lutetium niobium oxide (LuNbO4) (#13) by r2SCAN with HSE06 band edges (remark: only lower bounds) => n type limit below conduction band 0.15 eV
Zn2TiO4 (P4322), Nb on Ti's site by r2SCAN with HSE06 band edges (remark: further charges may be stable) => transition level above valence band (+1/0) 3.63 eV, transition level below conduction band (+1/0) 0.53 eV
O9 Ta2 Te2 (#14), vanadium dopant on a Ta site, Wyck. 4e, frac. coords 0.37 0.0 0.6, defect's lowest-energy growth limit by r2SCAN with HSE06 band edges => formation energy with Fermi level in mid gap 0.67 eV
yttrium cobalt iridium boride (YCoIrB2) (#119), 193Ir nuclear gamma resonance (NGR) spectrum by DFT-r2SCAN => quadrupole splitting (Ir) 3.68 mm/s, field gradient Vzz (Ir) 23.9 ×10²¹ V/m², field gradient's asymmetry (Ir) 0.00
ordered InAs0.75P0.25 (#215), Ni dopant on an In site, under the most favorable growth conditions for the defect by r2SCAN+rVV10 with HSE06 band edges (remark: further charges may be stable) => formation energy with Fermi level at valence band top (charge 0) 2.06 eV, formation energy with Fermi level at valence band top (charge -1) 2.40 eV, formation energy with Fermi level at valence band top (charge -2) 3.66 eV
Al2 N2 O3 Si1 Sr1 (#19) by DFT-r2SCAN (remark: signs depend on the cell's orientation) => Pockels coefficient (r41) 0.28 pm/V, Pockels coefficient (r63) 0.19 pm/V
Ag1 As1 Pt1 S2 (#36) by HSE06 with spin–orbit coupling => undoped conductivity over relaxation time (c, 300 K) 2.4e-06 ×10¹⁸ per Ω m s
lithium silver neptunium selenide (Li2AgNpSe4) (#10) by DFT-r2SCAN => band centre from the Fermi level (filled shells, Se 4p) -2.36 eV